At the r2SCAN level, HfNb2Pd9 (space group I4/mmm) shows an interband contribution to ε_2 at 3 eV of 29 and an interband contribution to ε_2 at 5 eV of 8.4.
At the r2SCAN level, La2Pt3Al4Ge (space group P-4m2) shows a mean La Bader volume of 21.4 Å^3, a mean Pt Bader volume of 32.9 Å^3, a mean Al Bader volume of 7.9 Å^3 and a mean Ge Bader volume of 24.2 Å^3.